r2SCAN meta-GGA run on (001)-oriented SrMg8Zn4 surface (space group I4/mmm) finished: work function = 3.62 eV
r2SCAN+rVV10 run on (210)-oriented spinel HgIn2S4 surface finished: surface energy = 0.65 J/m2
HSE06 hybrid DFT run on Ba3MgSb2O9 (space group P63/mmc) finished: calculated band gap = 4.93 eV
r2SCANh run on CdBe15Se8S8 (space group Fmm2) finished: net magnetic moment = 0.00 μB/atom
r2SCAN meta-GGA run on Y6Ir5 (space group Immm), neutral Y-site vacancy, at the Y-rich extreme finished: formation energy = 3.18 eV
r2SCAN meta-GGA run on CaSc4Au5 (space group P4/mmm) finished: net magnetic moment = 0.00 μB/atom
r2SCAN meta-GGA run on Zr2Fe3Al (space group P6_3/mmc) finished: shear modulus = 81 GPa, Young's modulus = 201 GPa
r2SCAN+rVV10 run on P2S3 (space group P21/c) finished: volume = 22.6 Å³/atom